Simulation summary

| Compound | Functional | Work of separation [J/m²] | Shortest distance across [Å] | Interface dipole [eV] |
|---|---|---|---|---|
| Fm3̄m SrF₂(110) grown on P4₂/mnm SnO₂(100) | r2SCAN+rVV10 | 0.671 | 2.05 | -2.40 |